First-principles data

MS-B86bl predicts that Zr₂TiIr₂In₃ (Amm2, orthorhombic) (remark: doubtful: it includes the strain energy of another functional's geometry) has an E_form of -0.62 eV/atom.
r2SCAN+D3(BJ)-ATM predicts that cubic ZrV₂O₇ (Pa3̄, cubic) has an E_form of -2.88 eV/atom.